Computed values

| Formula | Symmetry | Method | Result |
|---|---|---|---|
| ScAlN2 | P3m1 | r²SCAN | ρ_calc 3.68 g/cm³; decomposition energy ΔEd (compound minus competing phases) 216 meV/atom; cohesive energy 5.99 eV/atom |
| AgCd26Se26At | Cm | HSEsol | ρ_calc 5.76 g/cm³; decomposition energy ΔEd (compound minus competing phases) 16 meV/atom |
| Na2Lu4Si7CP2N16 | Cm | r²SCAN | ρ_calc 5.48 g/cm³; decomposition energy ΔEd (compound minus competing phases) 66 meV/atom; cohesive energy 5.77 eV/atom |
| Ni2Cu4Sn5 | C2/c | r²SCAN | ρ_calc 8.53 g/cm³; decomposition energy ΔEd (compound minus competing phases) 13 meV/atom; cohesive energy 3.79 eV/atom; density of states at the Fermi level 0.33 per eV per atom |
| Pt4Sn3Sb | P63/mmc | r²SCAN | ρ_calc 12.79 g/cm³; decomposition energy ΔEd (compound minus competing phases) 3 meV/atom; cohesive energy 4.91 eV/atom; density of states at the Fermi level 0.40 per eV per atom |
| RaGe3 | P63/mmc | r2SCAN+rVV10 | ρ_calc 6.80 g/cm³; decomposition energy ΔEd (compound minus competing phases) 79 meV/atom; cohesive energy 3.81 eV/atom; density of states at the Fermi level 0.32 per eV per atom |
| Li3Ti5Ir3Pt2Sn5 | I-4m2 | r2SCAN+rVV10 | ρ_calc 10.03 g/cm³; decomposition energy ΔEd (compound minus competing phases) 9 meV/atom; cohesive energy 5.35 eV/atom |
| TiV9O25 | P-1 | r2SCAN+U | ρ_calc 3.43 g/cm³; decomposition energy ΔEd (compound minus competing phases) 50 meV/atom |